DFT results

r2SCAN gives tetragonal Zn2AuBaGe in I4mm, #107 a lattice constant a of 4.443 Å, a c-axis lattice parameter of 11.13 Å, a density ρ of 8.123 g/cm^3 and an average nearest-neighbor distance of 2.781 Å.
PBEsol predicts that rhombohedral Cd6MgTe7 in R3m, #160 has a m_e* of 0.07 m_0.
r2SCAN predicts that orthorhombic Sn2PdSr in Cmcm, #63 has a density ρ of 6.813 g/cm^3, an average nearest-neighbor distance of 2.878 Å, a lattice constant a of 4.655 Å, a length of lattice vector b of 19.76 Å, a c-axis lattice parameter of 4.572 Å and an average distance from the Sr site to its 15 nearest neighbors of 3.628 Å.
MS-PBEl gives tetragonal PtRh2Y3 in P4/mmm, #123 (remark: doubtful) a density of states within about 0.2 eV of the Fermi energy of 0.414 states/eV per atom.